First-principles data

HSE06 run on AlFeMnMo (#216), Cd on the Mn site (CdMn), 1 in 8 finished: near-Fermi-level density of states (DOS, window half-width ≈ 0.4 eV) = 0.154 states/eV per atom
Stillinger-Weber (force field) run on ordered Cd₀.₂Hg₀.₈Se₀.₃S₀.₅Te₀.₂ (#5) finished: atomic volume = 27 Å3/atom
r2SCAN+rVV10 run on AlIrMn₂ (#216), (110) surface plane, 6.2 Å film finished: electron work function = 4.6 eV
HSE06 run on BaSnS3 (Pnma), (010) surface, 7.9 Å film finished: IP = 6.1 eV
GW (G0W0@PBEsol) run on Br₄I₂Rb₂Te (#87), (101) surface plane, 6.4 Å film finished: calculated minimum vertical band gap = 4.518 eV
HSEsol run on InSbSe3, neutral Se vacancy (next to 3 In and 3 Sb) in a sheet, 20-atom cell finished: E_vac − E_CBM = 4.6 eV
mBEEF run on CaMnAsH (P4/nmm), (100) surface, 7.6 Å film finished: electron work function = 3.4 eV
PBEsol run on Cu₂O₃Zn (#59), (100) surface plane, 5.9 Å film finished: E_surf = 1.0 J/m²
PBEsol run on calcium hydride fluoride (#216) finished: atomic volume = 13 Å3/atom
r²SCAN run on Cl₆MnRbV (#149), (11-20) surface plane, 12.6 Å film finished: average nearest-neighbour interatomic distance = 2.454 Å, slab thickness between the outermost nuclei = 12.05 Å, shortest nearest-neighbor distance = 2.206 Å
optPBE-vdW run on Ta6Mo (I4/mmm), (001) surface, 11.5 Å film finished: electron work function = 4.1 eV
r²SCAN run on ordered In₀.₆Al₀.₄Sb (#8), neutral In on the Sb site (InSb) (site 3 of 3), 30-atom cell, from the pure elements finished: formation enthalpy = 2.0 eV
r2SCAN+rVV10 run on thortveitite-type indium disilicate, Mo on the In site (MoIn), 1 in 6 finished: net μ_spin per cell = 3 Bohr magnetons, largest local magnetic moment (spin contribution) = 1.945 Bohr magnetons
r²SCAN run on TiNb3 (Fm-3m), Zr substituting for Ti, 1 in 8 finished: energy of substitution = 0.2 eV
BLYP run on alumina (#14), (001) surface plane, 5.0 Å film finished: IP = 6.8 eV
PBEsol run on Ba₂Li₂S₅Th (#12) finished: calculated minimum vertical band gap = 1.953 eV